First-principles data

compound & symmetry & system & functional & remark & result & experiment \\
\hline
Cd4PbS3Se2 & C2/m & Se-site I, 1 in 10 & r2SCAN+SOC & doubtful: the k-points may have missed a band edge, or a crossing of bands & calculated widest gap near the Fermi level 0.724 eV; calculated gap between filled and empty levels 0.000 eV & - \\
Sr2YSbO6 & P21/c & (010) surface, 5.9 Å film & rev-vdW-DF2 & - & ionization energy 5.10 eV & - \\
CuInSn2 & P4/mmm & (110) surface, 4.5 Å film & GGA-PBEsol & - & surface energy 0.54 J/m2 & - \\
γ2-Al8Mn5 & R3m & Mn-site Si (next to 6 Al and 6 Mn), 1 in 10 & r²SCAN & - & lattice constant a 13.00 Å; lattice constant c 7.695 Å; mean distance from the doped site to its 12 nearest neighbours 2.616 Å; change in volume per atom 1.407 % & - \\
Sc2GaSn3 & I41/amd & - & r²SCAN & - & lattice constant a 4.155 Å; lattice constant c 30.71 Å; density 6.461 g/cm³; mean distance to the nearest neighbour 2.957 Å; shortest distance between two atoms 2.938 Å & - \\
MgTe & R-3m & Mg-site Bi, 1 in 14 & r2SCAN+D3(BJ) & - & calculated widest gap near the Fermi level 0.702 eV; calculated gap between filled and empty levels 0.702 eV & undoped MgTe (phase not stated): band gap = 3.6 eV \\
HgLi2Br4 & I-4 & - & PBEsol0 & - & shear modulus (Hill average) 5.37 GPa; Young's modulus (Hill average) 14.12 GPa; elastic constant C11 16.56 GPa; elastic constant C12 12.00 GPa; elastic constant C13 10.18 GPa; elastic constant C33 16.30 GPa & - \\
ordered Hg0.5Zn0.5S & Pm & neutral S monovacancy (site 4 of 6), 24-atom cell & HSE & - & calculated widest gap near the Fermi level 1.962 eV; calculated gap between filled and empty levels 1.962 eV & - \\
MoAl2O6(100) slab & P4_2/mnm & 6.7 Å film & HSE & - & calculated band gap 2.01 eV & - \\
V5Co & Cmmm & (010) surface, 6.1 Å film & HSE & - & density of states within about 0.2 eV of the Fermi level 0.912 states/eV per atom & - \\
SnZn2Sb2 & I4cm & (100) surface, 16.6 Å film & optPBE-vdW & doubtful: it includes the strain energy of another functional's geometry & surface energy 0.40 J/m2 & - \\
In2S2Se & - & neutral Se monovacancy in a sheet, 35-atom cell & r²SCAN & - & height between the outermost atoms 6.329 Å; mean outward shift of the defect site's first shell of neighbours 0.180 Å; largest shift of a host atom 0.182 Å & - \\
Ca2Pt7CuP3 & I-4m2 & neutral Pt vacancy (site 3 of 4), 26-atom cell & HSE & - & density of states within about 0.4 eV of the Fermi level 0.300 states/eV per atom & - \\
Cu5Pd4Rh & P4/mmm & neutral Cu monovacancy (site 2 of 3), 40-atom cell, from the pure elements & GGA-PBEsol & - & defect formation energy 1.37 eV & - \\
AuAg5 & P-62m & - & r²SCAN & - & energy of formation -0.03 eV/atom & - \\
KNaIn2I4 & P2/m & neutral In-on-Na antisite, 32-atom cell & HSE & - & calculated widest gap near the Fermi level 2.848 eV; calculated gap between filled and empty levels 2.848 eV & - \\
CdAlTi6P & P-62c & - & r²SCAN & - & density 5.034 g/cm³; mean distance to the nearest neighbour 2.629 Å; lattice constant a 7.262 Å; lattice constant c 6.610 Å; mean distance from Cd to its 11 nearest neighbours 2.893 Å; mean distance from Al to its 11 nearest neighbours 2.880 Å & - \\
V2GaC & P63/mmc & (10-10) surface, 12.6 Å film & r²SCAN & - & surface energy 3.10 J/m2 & - \\
Cu3MnTe4 & P-43m & - & GGA-PBEsol & - & lattice constant a 5.738 Å & - \\
ordered HfS1.4Se0.6 & Cm & two-dimensional crystal, 2 layers & r2SCAN+D3(BJ) & - & ionization energy 6.27 eV & - \\
Nb2TiSi6(001) slab & C222 & 6.6 Å film & r2SCAN+SOC & - & work function 3.95 eV & - \\
In2Te3(10-11) slab & R-3c & 9.2 Å film & HSEsol & - & calculated smallest direct gap 1.123 eV & bulk In2Te3 (F-43m): smallest direct gap = 1.14 eV (298 K) \\
YLaO4(010) slab & Cm & 7.9 Å film & r2SCAN+D3(BJ) & - & surface energy 1.30 J/m2 & - \\
VMo3S5Se3 & Pm & - & DFT-LDA & - & density of states within about 0.4 eV of the Fermi level 0.342 states/eV per atom & - \\
LaPt2AlSi & P4/nmm & neutral Pt vacancy (4-fold site), 40-atom cell, from the pure elements & r²SCAN & - & defect formation energy 1.83 eV & - \\
ordered Mg0.5Zn0.5O & P2/m & neutral O monovacancy (next to 1 Mg and 5 Zn), 32-atom cell & HSE & - & calculated widest gap near the Fermi level 2.505 eV; calculated gap between filled and empty levels 2.505 eV & Mg0.5Zn0.5O (alloy): band gap = 4.5 eV (film) \\
Ca2Pd2Bi & C2/c & - & r2SCAN+SOC & - & density of states within about 0.2 eV of the Fermi level 0.409 states/eV per atom & - \\
Ag2TcI6 & R-3 & - & r2SCAN+rVV10 & - & lattice constant a 7.257 Å; lattice constant c 18.72 Å & - \\
CuPtSc(100) slab & I4mm & 5.0 Å film & r²SCAN & doubtful & density of states within about 0.2 eV of the Fermi level 0.764 states/eV per atom & - \\
CaHf4S8 & R-3m & - & GGA-PBEsol & - & lattice constant a 7.120 Å; lattice constant c 19.83 Å & - \\
SnZr2 & - & slab model of the (100) surface, about 8 Å thick, with Pb for the outermost Sn & SCAN+rVV10 & - & density of states within about 0.2 eV of the Fermi level 1.222 states/eV per atom & - \\
AgSbTe & C2/m & - & r²SCAN & - & volume 29.1 Å³/atom & - \\